Q: What does PBE+D3 give for CuO (space group P42/mmc) (+0.8% biaxial strain in the (001) plane)?
A: The electronic density of states near the Fermi level (within about 0.2 eV) is 0.548 states/eV per atom and the mean Fermi speed is 3.019 10⁵ m/s.

Q: What does PBE give for Ti2NBr (space group No. 187) (-2% (0001) biaxial strain)?
A: The electronic density of states near the Fermi level (within about 0.2 eV) is 0.618 states/eV per atom, the mean Fermi speed is 2.812 10⁵ m/s, the strain energy is 12.06 meV atom⁻¹ and the direction-averaged in-plane stress σip (positive for tension) is -7.222 GPa.